Simulation summary

Compound & System & Functional & Remark & Minimum Al–Ni bond length [Å] & Al-Ni bond length (max) [Å] & Shortest Al–Al bond length [Å] & Largest bonded Al–Al distance [Å] & Al(surface)-F(adsorbate) bond distance [Å] & Al(surface)-C(adsorbate) bond distance [Å] \\
\hline
clean NiAl(110) surface & surface Al atom (bonded to 6 Ni and 2 Al, and to F and C of the adsorbate; 0.5 Å above the adsorbate-free surface's top heavy atom) beside reacted CF (split into C (on Al and Ni) and F (on Al)), adsorbed at an areal density of 1.08/nm² & r2SCAN+rVV10 & other products may be lower & 2.54 & 2.94 & 2.98 & 3.01 & 1.67 & 2.03 \\